First-principles data

Task: estimate the HSE06+D3 result for Ag2MgSiS4 (space group I-4).
Answer: calculated direct band gap 3.31 eV, crystallographic density D_x 3.94 g/cc and energy relative to the most stable decomposition products 18 meV per atom

Task: estimate the r2SCAN+rVV10 result for InGeS (space group R-3m).
Answer: calculated direct band gap 0.64 eV

Q: What does HSE06+D3 give for SiS2F12 (space group R-3)?
A: The calculated direct band gap is 7.47 eV, the crystallographic density D_x is 2.55 g/cc and the energy relative to the most stable decomposition products is 37 meV per atom.

Q: What does HSE06 give for TaFeCoBe (space group F-43m)?
A: The calculated direct band gap is 1.19 eV.

Q: What does HSE06 give for Ag6MoSiO8 (space group I41/amd)?
A: The calculated direct band gap is 0.70 eV.

Q: What does HSE06 give for B2O3 (space group Pbcn)?
A: The calculated direct band gap is 10.82 eV.

Q: What does HSE06 give for rock salt CaTe (space group Fm-3m)?
A: The calculated direct band gap is 3.53 eV.

Q: What does r2SCAN+U give for VBO4 (space group P2/c)?
A: The calculated direct band gap is 3.42 eV.

Task: estimate the HSE06 result for Cs2AgAl3Te6 (space group C2/c).
Answer: calculated direct band gap 2.54 eV

Q: What does HSE06 give for half-Heusler ThRhSb?
A: The calculated direct band gap is 1.65 eV.

Q: What does r2SCANh give for KLiSn2Te3 (space group P63/mmc)?
A: The calculated direct band gap is 1.66 eV, the calculated band gap in the presence of spin-orbit coupling is 1.30 eV, the crystallographic density D_x is 4.82 g/cc and the energy relative to the most stable decomposition products is 51 meV per atom.

Q: What does HSE06 give for KAg2SbS4 (space group I-42m)?
A: The calculated direct band gap is 2.27 eV.

Q: What does r2SCAN give for LiMgScWN4 (space group Pc)?
A: The calculated direct band gap is 2.86 eV.

Q: What does PBEsol give for delafossite AgRhO2?
A: The calculated direct band gap is 0.67 eV.

Task: estimate the HSE06 result for YAgSnSe3 (space group P3m1).
Answer: calculated direct band gap 1.93 eV

Task: estimate the HSE06 result for Be6GeO8 (space group P-42m).
Answer: calculated direct band gap 6.87 eV

Q: What does HSE06 give for KBa2SiO4F (space group I4/mcm)?
A: The calculated direct band gap is 6.28 eV.

Task: estimate the HSE06 result for Mg13Se7S6 (space group R-3m).
Answer: calculated direct band gap 3.64 eV

Q: What does HSE06 give for PbGa2Al3TaO11 (space group P63mc)?
A: The calculated direct band gap is 5.52 eV.

Q: What does HSE06 give for MgAl2SiAs4 (space group P-42m)?
A: The calculated direct band gap is 1.37 eV.

Q: What does HSE06 give for ordered Mg0.75Cd0.25Sb2 (space group C222)?
A: The calculated direct band gap is 1.31 eV.

Task: estimate the HSE06 result for 8H-SiC (space group P63mc).
Answer: calculated direct band gap 4.45 eV, crystallographic density D_x 3.24 g/cc and energy relative to the most stable decomposition products -274 meV per atom
Experiment gives SiC (cubic, F-43m) a smallest direct gap of 6.0 eV (300 K). Experiment gives SiC (α, P63mc) a density of 3.2 g/cm³ (ceramic, sintered).

Q: What does HSE06 give for Ge10Te3 (space group Im-3)?
A: The calculated direct band gap is 0.79 eV and the calculated band gap in the presence of spin-orbit coupling is 0.65 eV.

Task: estimate the HSE06 result for Al2TiO5 (space group Cc).
Answer: calculated direct band gap 5.14 eV, crystallographic density D_x 4.06 g/cc and energy relative to the most stable decomposition products 28 meV per atom
Measurements on Al2TiO5 (tielite (pseudobrookite type), Cmcm) find a density of 3.73 g/cm³.